Simulation summary

Calculations on monoclinic BeZnSi2N4(100) surface in #7 with r²SCAN yield an E_surf of 2.31 J m-2. Calculations on hexagonal AlGaTe2 in #187 with r²SCAN+rVV10 yield a frequency of the softest optical mode at the Brillouin-zone center of 18 cm⁻¹, a top of the phonon spectrum at Γ with the LO–TO correction applied of 438 cm⁻¹ and a largest principal static dielectric constant of 10.7. Calculations on orthorhombic CdMg3S4 in #31 with r²SCAN yield a volume of 23.2 Å³/atom. With r²SCAN+rVV10, we obtain for orthorhombic InAgTeSe in #24 a maximum directional lattice thermal conductivity at 300 K from the Boltzmann transport equation with r2SCAN of 0.77 W m-1 K-1. With HSE06, we obtain for monoclinic ZrHf2N4 in #12 a calculated bandgap energy of 1.83 eV. Calculations on Ga2AlN3 in Imm2 with PBEsol, with HSE06's band energies yield a momentum scattering time of holes of 39 fs, a mobility of holes along the most favourable axis, computed using full matrix elements of 76 cm²/(V s), a magnitude of the thermoelectric power α for hole doping of 10¹⁸ cm⁻³ within that model of 580 μV K⁻¹, a hole density-of-states effective mass (HSE06 bands) of 1.93 m_e and a weighted hole mobility μ(m*_DOS/me)^(3/2) of 130 cm²/(V s). With r²SCAN, we obtain for hexagonal Ga3Zr5 in #193 (remark: the magnetic order is undecided) a net magnetization of 0.15 μB/atom. With r²SCAN, we obtain for hexagonal GaSr3N3 in #176 a bulk modulus B0 of 67 GPa. With r²SCAN+rVV10, we obtain for K2MnBr5 in Cmcm a formation energy from the elements of -1.46 eV/atom. With r²SCAN, we obtain for cubic InCu4Y in #216 a calculated bandgap energy of 0.00 eV. With HSE06, we obtain for monoclinic Rb2B2Se7 in #15 a calculated Eg (direct) of 2.90 eV and a calculated electronic band gap Eg with SOC included of 2.80 eV. With HSE06+D3, we obtain for Bi2Sb2Te3Se3 in R3m a calculated bandgap energy of 0.37 eV. With r²SCAN+rVV10, we obtain for orthorhombic In2AuNa(021) surface in #63 an E_surf of 0.77 J m-2. Calculations on trigonal Be2CaAs2 in #164 with HSE06 yield a net magnetization of 0.00 μB/atom. Calculations on tetragonal BiGa2As in #122 with Boltzmann equation in r²SCAN+rVV10 (remark: without scattering by electrons) yield a lattice thermal conductivity anisotropy ratio κ_max/κ_min at 300 K (BTE, r2SCAN) of 1.11, a minimum principal component of κph(300 K) from the BTE at the r²SCAN level of 10.29 W m-1 K-1 and a r²SCAN+rVV10 κl,avg at T = 300 K of 11.05 W m-1 K-1. Calculations on orthorhombic HfAs2(001) surface in #62 with r²SCAN+rVV10 yield an E_surf of 1.37 J m-2. Calculations on monoclinic Ni3Pr4C5(101) surface in #12 (ISPIN = 1) with r²SCAN yield an E_surf of 1.33 J m-2. Calculations on cubic GaIn3P4 in #215 with r²SCAN+rVV10 yield a net magnetization of 0.00 μB/atom. Calculations on trigonal Ga2ZnS4(0001) surface in #164 with r²SCAN+rVV10 yield an E_surf of 0.13 J m-2. With r²SCAN, we obtain for orthorhombic Rh3Nd3Si(010) surface in #63 an electron work function of 2.38 eV. With r²SCAN, we obtain for orthorhombic Ru2Sc7Te2 in #44 an absorption length at 30.4 nm (TDDFT) of 8.9 nm, an absorption length at 58.4 nm (TDDFT) of 32.6 nm, a 30.4 nm reflectivity calculated with time-dependent DFT of 2.38 % and a 58.4 nm reflectivity calculated with time-dependent DFT of 1.89 %. With r²SCAN, we obtain for the (01-12) surface of Ag6Zn7 in R-3m an E_surf of 1.06 J m-2. With r²SCAN, we obtain for orthorhombic IrFe5 in #65 a maximum local moment m_max of 2.92 μB, a saturation magnetisation μ_0M_s of 2.30 T, an absolute spin polarisation at the Fermi level of 44 % and an energy advantage of parallel spin alignment over the best alternative arrangement of 153 meV per magnetic atom. Calculations on orthorhombic Ag4BaTe3 in #63 with HSEsol yield a calculated bandgap energy of 0.82 eV. With r²SCAN, we obtain for rhombohedral Fe4NaAs2 in #166 a shear modulus μ of 33 GPa and a tensile modulus of 85 GPa. Calculations on orthorhombic LiNaTe in #62 (wavelength: 230, thickness: 2000, diameter: 80, bias: 5, gap: HSE06, bands: semilocal) with AMSET (on r²SCAN's bands) yield a μn (photodiode) of 27.0 cm²/(V s) and a hole mobility in the photodiode of 13.9 cm²/(V s). With Boltzmann equation in r²SCAN+U, with Mo's mass set to 27, we obtain for MgMo2O4 in Fd-3m (temperature: 300, mass of: Mo, mass: 27.0) (remark: without scattering by spins) a κl,avg (300 K, BTE, r2SCAN+U, mass of one element modified) of 39.82 W m-1 K-1, a largest principal value of the r2SCAN+U BTE lattice thermal conductivity tensor at 300 K after mass substitution on one element of 39.82 W m-1 K-1, a lattice thermal conductivity along the least conductive direction at 300 K (BTE, r2SCAN+U, atomic mass of one element modified) of 39.82 W m-1 K-1, a ratio of κph in the most conductive direction to that in the least conductive at 300 K with one element assigned a different mass (BTE, r2SCAN with Hubbard U) of 1.00, a mean lattice thermal conductivity κl at 300 K with all elements monoisotopic and one assigned a different mass (Boltzmann transport, r2SCAN with a Hubbard U) of 41.46 W m-1 K-1 and a κL along a at 300 K (r2SCAN+U BTE, one element's mass changed) of 39.82 W m-1 K-1. With r²SCAN+U, we obtain for monoclinic CoCu2SiO5 in #12 a calculated density of 4.74 g/cm3 and an energy above the convex hull of competing phases of 23 meV per atom. Calculations on the (2-1-12) surface of Ti6ON2 in P-31m with r²SCAN yield an electron work function of 3.12 eV. Calculations on monoclinic NiAsO3 in #14 with r²SCAN+U yield a net magnetization of 0.00 μB/atom. With r²SCAN's bands fitted to HSE06's (with spin-orbit coupling), we obtain for YSc2N3 in P-3m1 (temperature: 300, bands: hse06, doping: 19) a HSE06+SOC band gap of the bands used (negative for band overlap) of 0.91 eV. With HSE06, we obtain for monoclinic SnCdCu2SeS3 in #8 a calculated bandgap energy of 0.97 eV.